## 3C-silicon carbide (F-43m, cubic), manganese dopant on a silicon site (Mn_Si), neutral defect with 3 unpaired electrons, concentration 1 × 10²⁰ cm⁻³
HSE06 (partly with r2SCAN force constants) + T-matrix and Boltzmann transport results
remark: the same calculation in r2SCAN missed its lab check; leaves out scattering by the defect's spin or reorientation; rough, as its electronic state depends on the k-points; rough, as a distortion around the defect is nearly unstable
κL (300 K, defect mass perturbation only): 342 W/m-K
lattice thermal conductivity at 300 K with defect scattering from force-constant changes only: 101 W/m-K

## zinc-blende ZnSe (F-43m), As on Se's site, charge -1, no free-carrier scattering
r2SCAN + T-matrix and Boltzmann transport results
remark: this method missed its lab check on dopants that give free carriers; the defect's scattering is probably a little low; the change in the bonds probably reaches beyond the atoms calculated
phonon thermal conductivity at 300 K and a defect density of 1 × 10¹⁷ cm⁻³: 18.2 W/m-K
κph (T = 300 K, n_def = 1 × 10¹⁸ cm⁻³): 18.2 W/m-K
lattice thermal conductivity at 300 K for a defect concentration of 1 × 10¹⁹ cm⁻³: 18.1 W/m-K
300 K lattice thermal conductivity at a defect density of 1E20 cm-3: 17.2 W/m-K
κph (T = 300 K, n_def = 1 × 10²¹ cm⁻³): 13.3 W/m-K